Calculated properties

RuCoSn$_2$ (P2$_1$, #4), -1% equibiaxial strain in (010) by DFT (PBE) => first-shell Ru bond distance (max.) 3.216 Å, strain perpendicular to the (010) plane 0.939 %
Ru$_2$AsS (Pmm2, #25) by DFT-LDA => first-shell Ru bond distance (max.) 2.934 Å
RuCuAl2 (Cmmm), -1% biaxial strain in the (100) plane by DFT (PBEsol) => first-shell Ru bond distance (max.) 3.022 Å, strain perpendicular to the (100) plane 1.326 %
RuRh (C2/m, #12), +1.6% equibiaxial strain in (100) by DFT (PBE) => first-shell Ru bond distance (max.) 2.775 Å, strain perpendicular to the (100) plane -0.728 %
NbRu$_2$IrO$_8$ (Cmm2, #35) by DFT-LDA => first-shell Ru bond distance (max.) 2.034 Å
Ru$_5$Pt (Pmmn, #59), +0.75% equibiaxial strain in (001) by DFT (r2SCAN) => first-shell Ru bond distance (max.) 2.745 Å, strain perpendicular to the (001) plane -0.504 %
WRu3O8 (Pmmm), -0.5% biaxial strain in the (001) plane by DFT (r2SCAN) => first-shell Ru bond distance (max.) 2.008 Å, strain perpendicular to the (001) plane 0.274 %
RuMn3O8 (Pm), -0.8% uniaxial strain along [100] by DFT (PBE) (remark: not the ground state; doubtful) => first-shell Ru bond distance (max.) 2.015 Å, average transverse strain 0.298 %
TiNbRu$_2$ (Pmma, #51), -1% equibiaxial strain in (001) by DFT (PBE) => first-shell Ru bond distance (max.) 3.086 Å, strain perpendicular to the (001) plane 1.038 %
RuCo3NiSi10 (Cm), -1% uniaxial strain along [010] by DFT (r2SCAN) => first-shell Ru bond distance (max.) 2.442 Å, average transverse strain 0.356 %
Ru5Rh (Pmm2), +3% uniaxial strain along [100] by DFT (PBE) => first-shell Ru bond distance (max.) 2.804 Å, average transverse strain -0.681 %
marcasite-type ruthenium diphosphide, +1.5% equibiaxial strain in (100) by DFT (PBEsol) => first-shell Ru bond distance (max.) 2.369 Å, strain perpendicular to the (100) plane -0.966 %
Mo2RuCuAl8 (Pmm2), -2% biaxial strain in the (001) plane by DFT (r2SCAN) => first-shell Ru bond distance (max.) 2.726 Å, strain perpendicular to the (001) plane 0.732 %
RuCo$_2$NiSi$_8$ (Cm, #8), +1% [001] uniaxial strain by DFT (PBEsol) => first-shell Ru bond distance (max.) 2.441 Å, average transverse strain -0.347 %
TiRuIr$_2$O$_8$ (Pmmm, #47), +1% equibiaxial strain in (001) by DFT (PBE) => first-shell Ru bond distance (max.) 2.000 Å, strain perpendicular to the (001) plane -0.501 %
Ru$_3$Pt (Imm2, #44), +1.5% equibiaxial strain in (001) by DFT (r2SCAN) => first-shell Ru bond distance (max.) 2.770 Å, strain perpendicular to the (001) plane -1.059 %
C54 RuAl$_2$, +2% [100] uniaxial strain by DFT (r2SCAN) => first-shell Ru bond distance (max.) 2.762 Å, average transverse strain -0.382 %
Ru$_3$IrO$_8$ (C2/m, #12), -1.5% equibiaxial strain in (001) by DFT (r2SCAN) => first-shell Ru bond distance (max.) 1.984 Å, strain perpendicular to the (001) plane 2.186 %
Ru$_2$Al$_9$ (P2$_1$/c, #14), external pressure of 3 GPa by DFT (PBE) => first-shell Ru bond distance (max.) 2.564 Å, relative change in volume ΔV/V$_0$ -2.853 %
LiLa$_2$RuO$_6$ (P2$_1$/c, #14), -0.75% [010] uniaxial strain by DFT (PBE) (remark: not the ground state) => first-shell Ru bond distance (max.) 1.976 Å, average transverse strain 0.211 %
RuRh3Co2 (C2/m), -1.2% biaxial strain in the (001) plane by DFT (PBEsol) => first-shell Ru bond distance (max.) 2.599 Å, strain perpendicular to the (001) plane 0.535 %
TiTa$_2$NbRu$_4$ (Cmmm, #65) by DFT (PBE) => first-shell Ru bond distance (max.) 3.307 Å
ruthenium tetraboride (RuB$_4$) (Pnnm, #58), external pressure of 6 GPa by DFT (PBE) => first-shell Ru bond distance (max.) 2.342 Å, relative change in volume ΔV/V$_0$ -2.235 %
RuNiCu (Fmm2, #42), external pressure of 10 GPa by DFT (PBE) => first-shell Ru bond distance (max.) 3.057 Å, relative change in volume ΔV/V$_0$ -4.442 %
Ru$_2$SnSeS$_2$ (Pc, #7), -1% equibiaxial strain in (010) by DFT (PBE) => first-shell Ru bond distance (max.) 2.778 Å, strain perpendicular to the (010) plane 0.528 %
GeRuSe4 (Cmmm), at 0.5 GPa by DFT (PBE) => first-shell Ru bond distance (max.) 2.502 Å, relative change in volume ΔV/V$_0$ -0.770 %
RuNiGe2 (P21), -3% biaxial strain in the (010) plane by DFT (PBE) => first-shell Ru bond distance (max.) 3.058 Å, strain perpendicular to the (010) plane 4.383 %
Ti3TaNb4Ru8 (P4mm), at 16 GPa by DFT (r2SCAN) (remark: doubtful) => first-shell Ru bond distance (max.) 3.322 Å
SrHfRu$_2$Ge$_2$ (Pmn2$_1$, #31), -1% [010] uniaxial strain by DFT (PBE) => first-shell Ru bond distance (max.) 3.189 Å, average transverse strain 0.175 %
WRuO$_4$ (Cmmm, #65), -1.2% equibiaxial strain in (001) by DFT (PBE) => first-shell Ru bond distance (max.) 2.034 Å, strain perpendicular to the (001) plane 1.568 %
Ru$_5$GeSi$_2$ (P2/m, #10), -3% equibiaxial strain in (100) by DFT (PBE) => first-shell Ru bond distance (max.) 3.234 Å, strain perpendicular to the (100) plane 4.877 %
RuCo$_4$Ni$_2$ (Cm, #8), -1.6% equibiaxial strain in (010) by DFT (PBEsol) => first-shell Ru bond distance (max.) 2.511 Å, strain perpendicular to the (010) plane 1.141 %